We ran RPBE + transition-state theory with r2SCAN vibrations on Zr4Al3 (P6/mmm) (0.2 at.% excess Zr) (remark: the same calculation in r2SCAN missed its lab check on diffusion in compounds; leaves out a mechanism that could be faster; a lower path may exist) and found that its local Arrhenius slope −kB ∂ln D/∂(1/T) at 300 °C for net-transport, non-tracer D of whole formula units within the basal plane is 2.18 eV, its common logarithm of the basal-plane net-transport diffusivity (not the tracer value) of whole formula units in cm²/s at 100 °C is -35.2, its common logarithm of the basal-plane net-transport diffusivity (not the tracer value) of whole formula units in cm²/s at 300 °C is -25.0 and its common logarithm of the basal-plane net-transport diffusivity (not the tracer value) of whole formula units in cm²/s at 400 °C is -22.1.